Computed values

Crystal; Space group; Case; Theory; Remark; Smallest-magnitude principal value of the ¹⁷⁷Hf hyperfine tensor [MHz]; Intermediate-magnitude principal value of the ¹⁷⁷Hf hyperfine tensor [MHz]; Largest-magnitude principal value of the ¹⁷⁷Hf hyperfine tensor [MHz]
HfO2; Pca21; W dopant on a Hf site, charge -2, spin 1, about C1 symmetry, nucleus: Hf with 7 O at 2.04 to 2.30 Å and 1 W at 2.88 Å, 2.88 Å from the atom with the most spin; DFT-HSE06; "hardly checked against measurements for such a metal; this charge is never the stable one; the electron may be partly the host's own; the isotropic part lacks core polarization"; -8.26; -8.63; -11.3